{"formula": "orthorhombic YAuOTe", "sg": "Cmme", "xc": "r2SCAN", "atomic volume [Å^3/atom]": 21}
{"formula": "Ru5Co2Ni5", "sg": "C2/m", "xc": "PET-OMat-S (machine-learned potential)", "bulk modulus B_0 [GPa]": 218}